Simulation summary

KBeSb in P6₃/mmc
functional: HSE06 with spin-orbit coupling
electron density-of-states effective mass on the n side: 1.37 m_e
computed Eg^dir − Eg: 0.38 eV

BeSiP₂ in I4̄2d
functional: HSE06 with spin-orbit coupling
electron density-of-states effective mass on the n side: 0.83 m_e
computed Eg^dir − Eg: 0.00 eV

Mg4InGa3Sb4Se4 in Pm
functional: HSE06 with spin-orbit coupling
electron density-of-states effective mass on the n side: 0.15 m_e
computed Eg^dir − Eg: 0.00 eV